Al2SiO5 (Pnnm), O vacancy, site 4g at 0.08 0.14 0 by r²SCAN with HSE06 band edges (remark: further charges may be stable) → zero phonon line (hole capture at charge +1) 3.49 eV, relaxation energy (hole capture at charge +1) 2.48 eV, mean phonon energy (hole capture at charge +1) 54 meV, lower bound on the Huang Rhys factor (hole capture at charge +1) 45.7, classical barrier to nonradiative capture (hole capture at charge +1) 0.10 eV, emission peak if radiative (hole capture at charge +1) 1.02 eV
Al2O3, Si migration by the interstitial mechanism, corundum, charge 0 by HSE (remark: this method missed its lab check) → migration barrier (within the (0 0 1) plane) 2.21 eV
(110)-oriented double perovskite Cs₂NaBiF₆ surface, terminated by half a plane of F, with Cs₂NaBiF₂ beneath, from the bulk band edges by r²SCAN → electron affinity 1.32 eV
CrVMoO₇ (#2) by r²SCAN+U → calculated least direct gap 2.52 eV
Cu₂Zn₀.₂₅Mg₀.₇₅SiS₄ (#31), chemically disordered alloy by r²SCAN → volume 18.4 Å³/atom
indium phosphide (InP), complex of a H interstitial and In-site Sn (Hᵢ–Sn_In) by HSE (remark: shallow levels aren't counted) → highest stable charge 2 e, lowest stable charge 0 e
(001)-oriented La₂MgO₄ surface (#64), terminated by half a plane of O, with O beneath by r²SCAN → filled surface states above valence top 0.33 eV, tensile surface stress averaged over directions 0.3 N/m
Nb3Se4 (P63/m), neutral Se vacancy, site 2c at 1/3 2/3 0.25, Se-rich by r²SCAN → defect formation energy 3.44 eV
(001)-oriented MgNb₃O₈ surface (#8), terminated by 2 O, with NbO beneath and, on the other side, terminated by 2 O, with MgNbO beneath by r²SCAN → mean surface energy 0.87 J/m², mean tensile surface stress averaged over directions 3.6 N/m
(130)-oriented ZrTi₂N₄ surface (#63), ZrN-terminated, with 2 N beneath by r²SCAN → work function 4.21 eV
MgNb2S4 (Pnnm), (100) surface, ending in 2 S over MgNb2, from the bulk band edges by HSE → ionization energy 4.88 eV
indium antimonate (InSbO₄) (#14), In-site Mg (Mg_In) by r²SCAN with HSE06 band edges (remark: further charges may be stable) → zero phonon line (electron capture at charge 0) 1.76 eV, relaxation energy (electron capture at charge 0) 1.02 eV, mean phonon energy (electron capture at charge 0) 55 meV, lower bound on the Huang Rhys factor (electron capture at charge 0) 18.8, classical barrier to nonradiative capture (electron capture at charge 0) 0.13 eV, emission peak if radiative (electron capture at charge 0) 0.74 eV
(001)-oriented Ba₆Hf₅S₁₆ surface (#139), S-terminated, with Ba beneath, from the bulk band edges by HSE → electron affinity 3.23 eV
tetragonal SrHfO3 (I4/mcm), O vacancy, site 4a at 0 0 0.25 by r²SCAN with HSE06 band edges (remark: further charges may be stable; The perfect crystal gains by a distortion that a defect or a carrier set off in another calculation, so it is probably unstable at 0 K, and these numbers are for the undistorted form) → emission width at 300 K (hole capture at charge +1) 0.62 eV
(101)-oriented cristobalite-type germanium dioxide surface (#92), O-terminated, with O and Ge beneath by r²SCAN → surface energy 0.99 J/m2
NdCr4Al8 (I4/mmm), (101) surface, ending in half a plane of Al over Al and Cr2Al2 and, on the other side, ending in half a plane of Al over NdCr2Al2 by r²SCAN → mean surface energy 1.58 J/m², mean tensile surface stress averaged over directions 0.3 N/m
(110)-oriented Pd₄Si surface (#65), Pd-terminated, with Pd and Si beneath by r²SCAN → outer atoms move out from slab middle (Pd) -0.12 Å
monoclinic hafnium oxide (#14), complex of Hf-site Zr and O-site S (Zr_Hf–S_O) by r²SCAN (remark: S_O–Zr_Hf(+6) has rearranged away from the named sites; S_O–Zr_Hf(+6) may not be converged; the host may rearrange around S_O(+6); S_O(+6) may not be converged) → binding energy (positive if they attract) (S_O(+6) + Zr_Hf(0) → S_O–Zr_Hf(+6)) -0.13 eV
Sr₉Cu₂Zn₄O₁₄ (#12), vacancy on the Zn sublattice (V_Zn), site 4i at 0.39 0 0.8, in the growth that favours it most by r²SCAN with HSE06 band edges (remark: further charges may be stable) → formation energy with Fermi level at valence band top (charge +2) 3.53 eV, formation energy with Fermi level at valence band top (charge +1) 4.68 eV, formation energy with Fermi level at valence band top (charge 0) 4.72 eV, formation energy with Fermi level at valence band top (charge -1) 5.02 eV, formation energy with Fermi level at valence band top (charge -2) 5.93 eV
BaMg2Bi2 (P-3m1), (0001) surface, ending in half a plane of Ba over Bi by r²SCAN+rVV10 (remark: The ionisation energy lies outside the usual range, so it may be wrong) → outer atoms move out from slab middle (Ba) -0.49 Å
LaMgCuP2 (P3m1), (11-20) surface, ending in LaMgCuP2 over LaMgCuP2, from the bulk band edges by r²SCAN → electron affinity 3.03 eV
(100)-oriented L21 Co₂TiSn surface, TiSn-terminated, with 2 Co beneath and, on the other side, terminated by 2 Co, with TiSn beneath by r²SCAN → mean surface energy 2.38 J/m², mean tensile surface stress averaged over directions 2.6 N/m
Nb₂Pd₃Se₈ (#55), excess electron self-trapped as a small polaron by r²SCAN (remark: no self-trapped carrier was found) → trapping energy 0.00 eV
Mg₂ZnN₂ (#139), vacancy on the N sublattice (V_N) by r²SCAN with HSE06 band edges (remark: further charges may be stable) → zero phonon line (electron capture at charge +2) 0.91 eV, relaxation energy (electron capture at charge +2) 0.31 eV, mean phonon energy (electron capture at charge +2) 50 meV, lower bound on the Huang Rhys factor (electron capture at charge +2) 6.2, classical barrier to nonradiative capture (electron capture at charge +2) 0.29 eV, emission peak if radiative (electron capture at charge +2) 0.60 eV
InAl₃Sb₄ (#215), vacancy on the In sublattice (V_In) by r²SCAN+rVV10 with HSE06 band edges (remark: further charges may be stable) → unpaired electrons (charge 0) 3, unpaired electrons (charge -1) 2, unpaired electrons (charge -2) 1, unpaired electrons (charge -3) 0.00
(110)-oriented V₆PtGa surface (#200), terminated by 2 V, with PtGa beneath and, on the other side, terminated by 2 V, with 2 V and PtGa beneath by r²SCAN → mean surface energy 2.72 J/m², mean tensile surface stress averaged over directions 0.2 N/m
(0001)-oriented YAgTeS surface (#166), Ag-terminated, with Te beneath by r²SCAN+rVV10 → filled surface states above valence top 0.41 eV, tensile surface stress averaged over directions -1.7 N/m
Fe₂(C₂O₄)(HPO₄)₂·2H₂O (#2) by r²SCAN+U+rVV10 → layer electron affinity 4.33 eV, layer thickness between outermost nuclei 5.26 Å, layer spacing in the crystal 5.61 Å, shortest contact between layers 1.67 Å
YAG (YAG) (#230), Al-site Ta (Ta_Al), site 16a at 0 0 0 by DD-RSH-CAM (remark: further charges may be stable) → zero phonon line (hole capture at charge +1) 5.58 eV, relaxation energy (hole capture at charge +1) 1.26 eV, mean phonon energy (hole capture at charge +1) 87 meV, lower bound on the Huang Rhys factor (hole capture at charge +1) 14.5, classical barrier to nonradiative capture (hole capture at charge +1) 3.71 eV, emission peak if radiative (hole capture at charge +1) 4.32 eV
Ag2VO(P2O7) (P21/c), (011) surface, ending in Ag (out of Ag2O) over half a plane of O, half a plane of O, AgO (out of Ag2O) and O, from the bulk band edges by HSE → electron affinity 3.50 eV
aragonite-type praseodymium borate, vacancy on the B sublattice (V_B), in the growth that favours it most by r²SCAN with HSE06 band edges → formation energy with Fermi level in mid gap 1.55 eV
(101)-oriented MgB₁₂C₂ surface (#74), MgC₂-terminated, with 4 B beneath, from the bulk band edges by r²SCAN → ionization energy 4.03 eV